First-principles data

| compound | symmetry | case | functional | remark | result |
|---|---|---|---|---|---|
| Ga2Al2SbAs3 | P3m1 | - | GFN1-xTB (tight binding) | - | volume 23.8 Å³/atom |
| Co<sub>8</sub>MoNbRu<sub>4</sub>W<sub>2</sub> | I4mm, No. 107 | - | DFT-r2SCAN | - | density of states within about 0.4 eV of the Fermi level 0.785 states/eV per atom |
| Bi<sub>4</sub>Cs<sub>4</sub>HgRb<sub>4</sub>Zn | C2/m, No. 12 | P = 0.5 GPa | DFT-PBEsol | doubtful | hole mass (harmonic mean over directions) 1.017 m_e |
| CoGa<sub>5</sub>U | P4/mmm, No. 123 | uniaxial strain ∥ [001]: +3% | r2SCAN+SOC | - | density of states within about 0.2 eV of the Fermi level 0.713 states/eV per atom; energy relative to the unstrained cell 8.095 meV/atom; uniaxial stress, positive in tension 5.008 GPa |
| CuScTe2 | I-42d | - | DFT-PBEsol | - | volume 29.4 Å³/atom |
| SiSSe | P21/c | +2% uniaxial strain along [001] | rev-vdW-DF2 | doubtful: two programs disagree under rev-vdW-DF2 | mean electron effective mass 0.65 m_e |
| Pt<sub>3</sub>S<sub>3</sub>Se<sub>5</sub>Sn | Pm, No. 6 | -1% (001) biaxial strain | HSE06+D3(BJ) | - | computed smallest direct gap 1.467 eV |
| Al<sub>3</sub>Co<sub>4</sub>Ni | P4mm, No. 99 | - | AM05 | doubtful: it includes the strain energy of another functional's geometry | formation energy -0.26 eV/atom |
| TiWMoCo | Imm2 | on the lattice of TiNbMoCo | r2SCAN+rVV10 | - | computed band gap 0.00 eV |
| Pb<sub>5</sub>SSe<sub>4</sub> | C2/m, No. 12 | - | DFT-r2SCAN | doubtful | mean electron effective mass 0.15 m_e |
| PuAl | P4/mmm | - | WC | - | density of states within about 0.4 eV of the Fermi level 1.996 states/eV per atom; spin polarisation near the Fermi level 60.63 %; largest spin moment on one atom 4.836 μB |
| CuAlBr4 | I-4 | - | AM05 | - | mean electron effective mass 0.41 m_e |
| Fe3Co4Ni5 | Pmm2 | - | DFT-PBEsol | - | density of states within about 0.4 eV of the Fermi level 0.916 states/eV per atom; spin polarisation near the Fermi level -40.88 %; largest spin moment on one atom 2.687 μB |
| FeNi<sub>4</sub>Pd<sub>3</sub> | I4/mmm, No. 139 | - | optB88-vdW | - | density of states within about 0.2 eV of the Fermi level 0.985 states/eV per atom; spin polarisation near the Fermi level -59.95 %; largest spin moment on one atom 2.929 μB |
| Ag<sub>4</sub>F<sub>2</sub>Se | P2/m, No. 10 | - | DFT-r2SCAN | - | computed band gap 0.00 eV |
| CrNi5Cu2 | I4/mmm | - | DFT-HSE06 | doubtful: it relaxed to a cell whose proportions differ from the given one's by over 8% | formation energy 0.02 eV/atom |
| CrB-type BV | - | uniaxial strain ∥ [100]: -2.25% | SevenNet-0 (machine-learned potential) | - | energy relative to the unstrained cell 3.079 meV/atom; uniaxial stress, positive in tension -4.785 GPa |
| Al<sub>2</sub>As<sub>3</sub>In<sub>4</sub>Sb<sub>3</sub> | P-4m2, No. 115 | - | r2SCANh | - | volume 29.5 Å³/atom |
| Co<sub>7</sub>V<sub>3</sub> | C2/m, No. 12 | -1% (100) biaxial strain | DFT-r2SCAN | - | longest distance from V to its first shell of neighbours 2.702 Å; strain normal to the (100) plane 0.788 % |
| As<sub>3</sub>Ga<sub>3</sub>InSb | P3m1, No. 156 | - | r2SCAN0 | doubtful | computed band gap 0.82 eV |
| La<sub>4</sub>SbScSe<sub>2</sub> | P2/m, No. 10 | - | DFT-PBEsol | without LO-TO splitting | highest zone-center phonon frequency 192 cm-1 |
| Nb<sub>15</sub>Ti | Pm-3m, No. 221 | +0.8% (110) biaxial strain | DFT-HSE06 | - | computed band gap 0.00 eV |
| Pd<sub>2</sub>RuSc<sub>4</sub>Zn | R-3m, No. 166 | - | DFT-PBEsol | - | volume 17.2 Å³/atom |
| Zn2InAs2 | I4/mmm | - | DFT-PBEsol | - | density of states within about 0.2 eV of the Fermi level 0.346 states/eV per atom |